Computed values

reaction SiH2Cl2* → SiHCl2* + H* on Si-terminated ZrSi2(021) (axes c < a < b) | harmonic transition-state theory on RPBE//rev-vdW-DF2 (remark: the reactant is unbound in this method, so this means little) | log10 of the forward rate constant in s⁻¹ (200 °C): 11.0 | log10 of the forward rate constant in s⁻¹ (300 °C): 11.3 | log10 of the forward rate constant in s⁻¹ (400 °C): 11.4
the reaction SiBrCH3* → SiCH3* + Br* on Si-terminated NbSi2(10-12) | harmonic transition-state theory on r2SCAN+rVV10//rev-vdW-DF2 (remark: the same calculation in rev-vdW-DF2 missed its lab check on barriers; the saddle has no imaginary mode on a rigid slab; the surface itself rearranges) | log10 of the forward rate constant in s⁻¹ (200 °C): 12.6 | log10 of the forward rate constant in s⁻¹ (300 °C): 12.5 | log10 of the forward rate constant in s⁻¹ (400 °C): 12.5 | log10 of the backward rate constant in s⁻¹ (300 °C, per site at unit coverages): 4.0
AlClI2* dissociation to AlI2* + Cl* on the (110) face of the γ phase of TiAl, Al-terminated | harmonic transition-state theory on RPBE//rev-vdW-DF2 | log10 of the forward rate constant in s⁻¹ (200 °C): 11.1 | log10 of the forward rate constant in s⁻¹ (300 °C): 11.4 | log10 of the forward rate constant in s⁻¹ (400 °C): 11.6 | log10 of the backward rate constant in s⁻¹ (300 °C, per site at unit coverages): 11.3 | log10 of the reaction probability per collision from the gas (300 °C): 0.0
Ni(CO)2* fragmentation step giving Ni(CO)* + CO* on a NiSi(111) slab with an Ni/Si mixed termination | harmonic transition-state theory on RPBE//rev-vdW-DF2 (remark: no saddle was found on the path) | log10 of the forward rate constant in s⁻¹ (200 °C): 10.1 | log10 of the forward rate constant in s⁻¹ (300 °C): 10.6 | log10 of the forward rate constant in s⁻¹ (400 °C): 11.0 | log10 of the backward rate constant in s⁻¹ (300 °C, per site at unit coverages): 7.4
reaction W((CH3)3CN)(N(CH3)2)2* → W(N(CH3)2)2* + (CH3)3CN* on W(110) | harmonic transition-state theory on rev-vdW-DF2 (remark: this method missed its lab check on barriers) | log10 of the forward rate constant in s⁻¹ (200 °C): 1.3 | log10 of the forward rate constant in s⁻¹ (300 °C): 3.2 | log10 of the forward rate constant in s⁻¹ (400 °C): 4.5 | log10 of the backward rate constant in s⁻¹ (300 °C, per site at unit coverages): -7.7
reaction (MeCp)* + O* → cyclo[C(CH2)CHCHCHCH]* + OH* on Rh(111) | harmonic transition-state theory on r2SCAN+rVV10//rev-vdW-DF2 (remark: the same calculation in rev-vdW-DF2 missed its lab check on barriers; the barrier may be too low, as DFT didn't follow the whole path; the slab's lower magnetic state isn't used) | log10 of the forward rate constant in s⁻¹ (200 °C, per site at unit coverages): 1.6 | log10 of the forward rate constant in s⁻¹ (300 °C, per site at unit coverages): 3.6 | log10 of the forward rate constant in s⁻¹ (400 °C, per site at unit coverages): 4.9 | log10 of the backward rate constant in s⁻¹ (300 °C, per site at unit coverages): 1.4
elementary step CHOH* + * → HCO* + H* on Ru(10-11) | harmonic transition-state theory on rev-vdW-DF2 (remark: this method missed its lab check on barriers) | log10 of the forward rate constant in s⁻¹ (200 °C): 8.5 | log10 of the forward rate constant in s⁻¹ (300 °C): 9.3 | log10 of the forward rate constant in s⁻¹ (400 °C): 9.9 | log10 of the backward rate constant in s⁻¹ (300 °C, per site at unit coverages): -0.5
reaction Mo(cyclo[CCHCHCHCHCH])* → Mo* + cyclo[CCHCHCHCHCH]* on Mo/N-terminated β-Mo2N(001) | harmonic transition-state theory on optB88-vdW//rev-vdW-DF2 (remark: the same calculation in rev-vdW-DF2 missed its lab check on barriers) | log10 of the forward rate constant in s⁻¹ (200 °C): 5.2 | log10 of the forward rate constant in s⁻¹ (300 °C): 6.6 | log10 of the forward rate constant in s⁻¹ (400 °C): 7.6 | log10 of the backward rate constant in s⁻¹ (300 °C, per site at unit coverages): 7.7
reaction AlH2(iPr-amd)* → AlH2* + iPr-amd* on Al/Ni-terminated NiAl(110), iPr-amd: N,N'-diisopropylacetamidinate | harmonic transition-state theory on RPBE//rev-vdW-DF2 (remark: a much lower path may exist; further bonds break past the saddle) | log10 of the forward rate constant in s⁻¹ (200 °C): -23.9 | log10 of the forward rate constant in s⁻¹ (300 °C): -17.6 | log10 of the forward rate constant in s⁻¹ (400 °C): -13.1 | log10 of the backward rate constant in s⁻¹ (300 °C, per site at unit coverages): -3.8 | log10 of the reaction probability per collision from the gas (300 °C): -26.7
HCHO* → HCO* + H* on the Al-terminated θ-CuAl2(001) surface | harmonic transition-state theory on r2SCAN+rVV10//rev-vdW-DF2 (remark: the same calculation in rev-vdW-DF2 missed its lab check on barriers) | log10 of the forward rate constant in s⁻¹ (200 °C): -2.5 | log10 of the forward rate constant in s⁻¹ (300 °C): 0.3 | log10 of the forward rate constant in s⁻¹ (400 °C): 2.3 | log10 of the backward rate constant in s⁻¹ (300 °C, per site at unit coverages): 6.3 | log10 of the reaction probability per collision from the gas (300 °C): 0.0
dissociation of adsorbed CO2 into CO* and O* on Si-terminated t-MoSi2(112) (tetragonal) | harmonic transition-state theory on r2SCAN+rVV10//rev-vdW-DF2 (remark: the same calculation in rev-vdW-DF2 missed its lab check on barriers) | log10 of the forward rate constant in s⁻¹ (200 °C): 6.7 | log10 of the forward rate constant in s⁻¹ (300 °C): 8.0 | log10 of the forward rate constant in s⁻¹ (400 °C): 8.9 | log10 of the backward rate constant in s⁻¹ (300 °C, per site at unit coverages): 7.5 | log10 of the reaction probability per collision from the gas (300 °C): -0.8
reaction CH3CNCH* + O* → CH2CNCH* + OH* on the Ir(111) surface | harmonic transition-state theory on optB88-vdW//rev-vdW-DF2 (remark: the same calculation in rev-vdW-DF2 missed its lab check on barriers) | log10 of the forward rate constant in s⁻¹ (200 °C, per site at unit coverages): 2.0 | log10 of the forward rate constant in s⁻¹ (300 °C, per site at unit coverages): 3.9 | log10 of the forward rate constant in s⁻¹ (400 °C, per site at unit coverages): 5.2 | log10 of the backward rate constant in s⁻¹ (300 °C, per site at unit coverages): 6.3
elementary step SiH3Cl* + * → SiH2Cl* + H* on Mo(111) | harmonic transition-state theory on rev-vdW-DF2 (remark: this method missed its lab check on barriers; it probably has a faster way to split) | log10 of the forward rate constant in s⁻¹ (200 °C): 12.9 | log10 of the forward rate constant in s⁻¹ (300 °C): 12.9 | log10 of the forward rate constant in s⁻¹ (400 °C): 13.0 | log10 of the backward rate constant in s⁻¹ (300 °C, per site at unit coverages): -0.3 | log10 of the reaction probability per collision from the gas (300 °C): 0.0
elementary step CH2OH* + * → CHOH* + H* on Cu(111) | harmonic transition-state theory on RPBE//rev-vdW-DF2 | log10 of the forward rate constant in s⁻¹ (200 °C): 5.6 | log10 of the forward rate constant in s⁻¹ (300 °C): 6.9 | log10 of the forward rate constant in s⁻¹ (400 °C): 7.8 | log10 of the backward rate constant in s⁻¹ (300 °C, per site at unit coverages): 9.4
elementary step CH2CHCH2O* + * → CHCHCH2O* + H* on Co(0001) | harmonic transition-state theory on optB88-vdW//rev-vdW-DF2 (remark: the same calculation in rev-vdW-DF2 missed its lab check on barriers) | log10 of the forward rate constant in s⁻¹ (200 °C): 7.8 | log10 of the forward rate constant in s⁻¹ (300 °C): 8.8 | log10 of the forward rate constant in s⁻¹ (400 °C): 9.4 | log10 of the backward rate constant in s⁻¹ (300 °C, per site at unit coverages): 8.8
surface decomposition of OSiO* to SiO* + O* on the Si termination of TiSi2(111) in the C54 phase | harmonic transition-state theory on RPBE//rev-vdW-DF2 (remark: the surface itself rearranges) | log10 of the forward rate constant in s⁻¹ (200 °C): 6.2 | log10 of the forward rate constant in s⁻¹ (300 °C): 7.4 | log10 of the forward rate constant in s⁻¹ (400 °C): 8.2